With r2SCAN+rVV10, we obtain for Li2BeS2 in P-4m2 an enthalpy of formation of -1.28 eV per atom.
Calculations on CaZn2 in #74 with r2SCAN meta-GGA yield an enthalpy of formation of -0.33 eV per atom. Experiment gives it a formation enthalpy of -22.5 kcal/mol (298 K).
With r2SCAN meta-GGA, we obtain for RbGa(HPO3)2 in #164 an enthalpy of formation of -1.87 eV per atom.
With r2SCAN+rVV10, we obtain for TlOCl (thallium oxychloride) in #137 an enthalpy of formation of -0.86 eV per atom.
Calculations on BaCuSb in #129 with r2SCAN meta-GGA yield an enthalpy of formation of -0.73 eV per atom.
Calculations on Ca2SbI in #166 with r2SCAN+rVV10 yield an enthalpy of formation of -1.48 eV per atom.
With r2SCAN+rVV10, we obtain for PbMgF6 in R-3 an enthalpy of formation of -2.79 eV per atom.
With r2SCAN meta-GGA, we obtain for Rb3Mg(PH2)2(PO4) in #2 an enthalpy of formation of -1.41 eV per atom.
With r2SCAN meta-GGA, we obtain for Li2ZnS2 in #43 an enthalpy of formation of -1.25 eV per atom.
Calculations on CdP2H4 in #122 with r2SCAN+rVV10 yield an enthalpy of formation of -0.07 eV per atom.
With r2SCAN meta-GGA, we obtain for TiMo2CN2 in #194 an enthalpy of formation of -0.81 eV per atom.
Calculations on Cs3TlV2O6F2 in P21/m with r2SCAN meta-GGA yield an enthalpy of formation of -2.50 eV per atom.